{"compound": "rhombohedral Y₃Sc₄N₇", "space_group": "R-3m", "system": "R-3m order with 14% unlike pairs", "method": "MACE-MPA-0+D3(BJ) (machine-learned potential)", "configurational energy (R3m ordering taken as zero) [meV/atom]": 2.281}
{"compound": "cubic Zn₂SSe", "space_group": "F-43m", "method": "hybrid DFT (HSE06)", "remark": "doubtful: it includes the strain energy of another functional's geometry", "configurational energy (R3m ordering taken as zero) [meV/atom]": -0.054}
{"compound": "monoclinic SbAs", "space_group": "P2/m", "method": "DFT (LDA)", "remark": "doubtful: it includes the strain energy of another functional's geometry", "configurational energy (R3m ordering taken as zero) [meV/atom]": 33.64}
{"compound": "orthorhombic LiGaSe₂", "space_group": "Ima2", "method": "DFT (r2SCAN)", "remark": "doubtful: it includes the strain energy of another functional's geometry", "configurational energy (R3m ordering taken as zero) [meV/atom]": -40.08}